bond scission of adsorbed BH₂F that gives BH₂* and F* on ruthenium (0001) by r2SCAN+rVV10//rev-vdW-DF2 (remark: the same calculation in rev-vdW-DF2 missed its lab check; a bond is so stretched that an adsorbate may be little more than its pieces) => forward activation barrier from the adsorbed reactant 1.38 eV
AlH(N(CH₃)₃)* → AlH* + N(CH₃)₃* on the Mo(110) surface by rev-vdW-DF2 (remark: this method missed its lab check) => forward activation barrier from the adsorbed reactant 1.24 eV
the reaction RhCp(CO)2* → Rh(CO)2* + (Cp)* on Rh(111) precovered with 1.3 (Cp) per nm², 1.57 nm² cell by optB88-vdW//rev-vdW-DF2 (remark: the same calculation in rev-vdW-DF2 missed its lab check on clean surfaces' barriers; it may split as it lands; DFT didn't follow the whole path) => forward activation barrier from the adsorbed reactant 0.52 eV